Computed values

WS2 (tungsten disulphide), 2D form; HSE06@PBE; ionization potential (IP) 5.88 eV
Hf4Nb2CN5 in P-3m1; rSCAN; formation enthalpy -1.60 eV atom⁻¹
ScB12 (scandium dodecaboride) in Fm-3m; PBEsol (remark: doubtful); density of electronic states g(E) within roughly 0.4 eV on either side of the Fermi level 0.080 states/eV per atom
ScTaGe4 in F222, (110) surface, 4.5 Å film; LDA; work function 4.40 eV